Calculated properties

Q: What does DFT (PBEsol) give for Al4P3As (space group No. 160)?
A: The second-order elastic constant C13 is 44.51 GPa, the second-order elastic constant C33 is 159.9 GPa, the second-order elastic constant C44 is 38.81 GPa, the νH is 0.274, the Vickers hardness predicted by an empirical model is 6.664 GPa and the longitudinal wave speed cL in a polycrystal is 7.223 km s⁻¹.

Q: What does DFT (PBEsol) give for BiLi4K2Sb (space group No. 25) ([001] axis strained by -2.25%, remaining dimensions unchanged)?
A: The E_strained − E_unstrained is 0.879 meV atom⁻¹ and the stress along the uniaxial loading direction (positive for tension) is -0.460 GPa.

Task: estimate the DFT (LDA) result for HgLi2Cl3I (space group No. 1).
Answer: mean atomic volume 25.3 Å³ per atom

Task: estimate the DFT (r2SCAN) result for Li2NaInCl6 (space group R3) (-0.8% biaxial strain in the (10-10) plane).
Answer: E_strained − E_unstrained 0.442 meV atom⁻¹ and mean in-plane stress σ∥ (positive = tensile) -0.403 GPa

Q: What does DFT (PBEsol) give for Cs2TeCl2Br4 (space group No. 139) (at the lattice parameters of Rb2TeCl2Br4)?
A: The computed Eg (direct) is 2.279 eV.

Task: estimate the MS0 result for AlLuY2O (space group No. 123) (under an applied pressure of 10 GPa).
Answer: computed band gap 0.00 eV

Q: What does Stillinger-Weber (force field) give for ZnCdTe2 (space group No. 26)?
A: The mean atomic volume is 31.1 Å³ per atom.

Q: What does vdW-DF-cx give for GaCuPtLa (space group No. 160)?
A: The computed band gap is 0.00 eV.

Q: What does BEEF-vdW give for InBa3O (space group No. 221)?
A: The νH is 0.287, the longitudinal wave speed cL in a polycrystal is 3.142 km s⁻¹, the transverse wave speed cT in a polycrystalline solid is 1.717 km s⁻¹ and the elastic-constant Debye temperature TD is 175.7 K.

Task: estimate the PET-OMat-S (machine-learned potential) result for Zn2GeSiN4 (space group No. 82).
Answer: mean atomic volume 11.1 Å³ per atom

Task: estimate the DFT (PBEsol) result for Y5Si2O12 (space group C2/m).
Answer: DOS near EF (about ±0.4 eV) 0.528 states/eV per atom, G_VRH 81.22 GPa, VRH Young's modulus 211.0 GPa, νH 0.299, longitudinal wave speed cL in a polycrystal 7.489 km s⁻¹ and transverse wave speed cT in a polycrystalline solid 4.011 km s⁻¹

Q: What does DFT (r2SCAN) give for VHfN2 (space group No. 59) (remark: not the ground state; doubtful)?
A: The mean atomic volume is 10.3 Å³ per atom.

Task: estimate the DFT (PBEsol) result for Sc3O4Br (space group No. 123).
Answer: mean atomic volume 14.1 Å³ per atom

Q: What does DFT (r2SCAN) give for zirconia (space group No. 29) (strained +1.2% in shear between [001] and [010])?
A: The static k value is 25.9.
Measurements on unstrained ZrO2 (phase not stated) find a static permittivity of 25.

Q: What does DFT (PBEsol) give for PbSnSi2O8 (space group No. 65) (remark: without LO-TO splitting)?
A: The highest Γ-point phonon frequency is 794 cm-1.

Q: What does PET-MAD-S 1.6 (machine-learned potential) give for TlAgSe2 (space group No. 166) ((11-20) plane strained biaxially by +2.4%, remaining dimensions unchanged)?
A: The lowest q = 0 optical phonon frequency ν_opt (minus sign if imaginary) is 20.39 cm-1.